Computed values

triclinic La4Zn5P (space group P-1, no. 2) | DFT-r2SCAN | D_calc 6.14 g/cm^3 | decomposition energy (negative if stable) 31 meV/atom | cohesive energy Ec 3.29 eV per atom | Fermi-level density of states 0.86 per eV per atom
K5TbCu8F32 (space group P422), (101) surface | DFT-r2SCAN (remark: may be polar) | surface energy σ 0.3 J/m²
hexagonal CaAuSb(10-13) surface (space group P6_3/mmc, no. 194) | r2SCAN+rVV10 | surface energy σ 0.8 J/m²
triclinic NiAgZnBi2 (space group P1, no. 1) | r2SCAN+rVV10 | V/N 23 Å³ per atom
ZnFeAuSe3 (space group P21212) | r2SCAN+rVV10 | V/N 23 Å³ per atom
TiAs (space group P63/mmc) | DFT-r2SCAN | V/N 17 Å³ per atom
tetragonal ZrMoO4 (space group P-42_1m, no. 113) | DFT-r2SCAN (remark: the magnetic order is undecided) | total magnetic moment per atom 0.0 μ_B/atom
ScRuN (space group Pmma) | DFT-r2SCAN | V/N 12 Å³ per atom
orthorhombic PaNiAg4 (space group Cmcm, no. 63) | DFT-r2SCAN | D_calc 11.06 g/cm^3 | decomposition energy (negative if stable) 34 meV/atom | cohesive energy Ec 3.83 eV per atom | Fermi-level density of states 0.49 per eV per atom
orthorhombic RuIrO5 (space group C222_1, no. 20) | r2SCAN+rVV10 | ΔEf -0.9 eV per atom
tetragonal CrMn2Pd (space group I-4m2, no. 119) | DFT-r2SCAN | V/N 15 Å³ per atom
CuCrO3 (space group Im-3) | r2SCAN+U | V/N 9 Å³ per atom
rhombohedral Pd4Zn3 (space group R-3, no. 148) | DFT-r2SCAN | V/N 14 Å³ per atom
monoclinic K2FeCrV2O9 (space group P2_1/m, no. 11) | DFT-r2SCAN (remark: the magnetic order is undecided) | maximum atomic magnetic moment μ_max 3.77 Bohr magnetons | saturation magnetic polarisation Js 0.13 T | min(E_non-FM) − EFM -35.9 meV per magnetic atom
Zr3MoN6 (space group Ia-3) | DFT-r2SCAN | D_calc 6.05 g/cm^3 | decomposition energy (negative if stable) 88 meV/atom | cohesive energy Ec 6.45 eV per atom
monoclinic Al4(P2S6)3 (space group C2, no. 5) | r2SCAN+rVV10 | D_calc 2.52 g/cm^3 | decomposition energy (negative if stable) -16 meV/atom | cohesive energy Ec 3.90 eV per atom